DFT results

| Compound | Symmetry | Theory | Result |
|---|---|---|---|
| Hf3Ni4As4 | I-42m | DFT-r2SCAN | V/N 17.1 A^3/atom |
| La6As2PSe3 | C2/m | r2SCAN+rVV10 | barycentre of the filled part of the As 4p band referenced to the Fermi energy -2.57 eV; n(P 3p) per atom summed over filled states 3.8; barycentre of the filled part of the P 3p band referenced to the Fermi energy -2.67 eV; n(Se 4p) per atom summed over filled states 4.5; barycentre of the filled part of the Se 4p band referenced to the Fermi energy -4.18 eV |